First-principles data

Y at the bcc Mo Σ5 (310)[001] symmetric tilt GB, Γ = 1/0.78 atoms/nm² | DFT (PBEsol) (remark: the same calculation in r2SCAN missed its lab check) | segregation energy from a substitutional site in bulk Mo (negative if bound) (most stable site): -1.02 eV